First-principles data

## Tl2TaNbO6 [P4/mmm]
DFT (PBEsol) results
volume: 13 Å³ per atom